formula  symmetry  functional  result
thallium palladium protactinium sulfide TlPdPaS3  No. 63  r2SCAN+rVV10 shifted to the HSE06 gap  calculated blueshift of the absorption onset from the bandgap 0.39 eV; photon energy at which the direct absorption coefficient reaches 10 μm⁻¹ 1.86 eV; α_dir(589 nm) 26 per μm; ideal solar cell efficiency for a 0.5 μm thick absorber with direct absorption only 21.8 %
CsBaHgF6  Imma  DFT-r2SCAN  net spin moment 0.0 Bohr magnetons per atom